Task: estimate the r²SCAN on r²SCAN+rVV10 geometries result for a surface Cu atom (bonded to 9 Cu, and to O of the adsorbate; level with the adsorbate-free surface's top heavy atom) beside reacted MoOCl4 (split into Cl3MoO (on Cu) and Cl (on Cu)) on pristine Cu(111) (coverage 1.14 per nm²) (remark: other products may be lower).
Answer: Bader charge of Cu (ground state) 0.13 e and Bader charge of Cu (with the core hole, counting its charge) 0.63 e